DFT results

With r2SCAN meta-GGA, we obtain for Nb3RhS6 (P6_322, hexagonal) a spectral reflectance R(λ) at 450 nm of 37 %, a spectral reflectance R(λ) at 550 nm of 37 %, a spectral reflectance R(λ) at 633 nm of 35 % and a spectral reflectance R(λ) at 650 nm of 36 %.
With r2SCAN meta-GGA, we obtain for Sr2Pt2In (Immm) a mean Bader charge on strontium atoms of 1.34 e, a mean Bader charge on platinum atoms of -1.36 e and a mean Bader charge on indium atoms of 0.03 e.
With r²SCAN+U+rVV10 shifted to the HSE06 gap, we obtain for Co2AgCsCl8 (P1, triclinic) a n (λ = 589 nm, E nearly ⊥ ab) of 1.93, a refractive index at 589 nm in a direction 22° from the b axis of 0.39 and a n (λ = 589 nm, E at 7° to a) of 0.47.
Calculations on Al2Ra3Ge2 (Immm, orthorhombic) with r2SCAN meta-GGA yield a spectral reflectance R(λ) at 450 nm of 46 %, a spectral reflectance R(λ) at 550 nm of 43 %, a spectral reflectance R(λ) at 633 nm of 44 % and a spectral reflectance R(λ) at 650 nm of 45 %.
With r2SCAN meta-GGA, we obtain for Ga2PdMgBa (Imm2, orthorhombic) a position of the reflectivity dip of 690 nm and a dip reflectance of 58 %.
Calculations on PdGa6Ge2 (P-62m) with r2SCAN meta-GGA yield an imaginary part of the interband dielectric function at 3 eV of 14 and an imaginary part of the interband dielectric function at 5 eV of 4.6.
With r2SCAN meta-GGA, we obtain for Rh5HfMg2B2 (P4/mbm, tetragonal) a Hf 5d contribution to N(EF) in states per eV per Hf atom of 0.33, a Rh 4d contribution to N(EF) in states per eV per Rh atom of 0.23 and a B 2p contribution to N(EF) in states per eV per B atom of 0.16.
With r2SCAN meta-GGA, we obtain for SrYPt2As2 (P63/mmc) a spectral width of the hyperbolic regime of 0.22 eV and a mean imaginary part of the interband dielectric function from 800 to 2500 nm of 18.
With r2SCAN meta-GGA, we obtain for Cs2Rb2P2O7 (C2/m) an average volume per atom of 19.0 Å³/atom.
With r2SCAN meta-GGA, we obtain for MoZrN2 (Pnma, orthorhombic) an unscreened free-carrier plasma energy ħω_p of 2.84 eV, an unscreened plasma energy (minimum over polarisation directions) of 2.54 eV, a first (lowest) plasmon energy of 14.99 eV, an absorptance averaged over the solar spectrum in the opaque limit of 54 %, a luminous transmittance of a 10 nm thick film of 26 % and a spectral width of the hyperbolic regime of 0.00 eV.
With r2SCAN meta-GGA, we obtain for ScZrFe10 (Pmmm) a formation energy from the elements of -0.01 eV per atom.
With r2SCAN meta-GGA, we obtain for MoSmO4Br (P-1, triclinic) a minimum Mo–O interatomic distance of 1.74 Å, a minimum Sm–O interatomic distance of 2.35 Å and a minimum Sm–Br interatomic distance of 2.93 Å.